DFT results

At the r2SCAN level, PbSrTi2O6 [I-42m] (remark: doubtful) shows a hole eff. mass (directional harmonic avg.) of 1.048 mₑ.
According to PBE, BaAl2ZrO6 [Imm2] has a hole eff. mass (directional harmonic avg.) of 1.276 mₑ.
According to PBEsol, Mg4CdZnO6 [P-3m1] (+2% uniaxial strain along [11-20]) has a hole eff. mass (directional harmonic avg.) of 1.251 mₑ, an elastic strain energy of 2.725 meV atom⁻¹ and a uniaxial stress (tension positive) of 4.479 GPa.
According to LDA, CaSrZr2O6 [P4/mmm] (remark: doubtful) has a hole eff. mass (directional harmonic avg.) of 1.201 mₑ.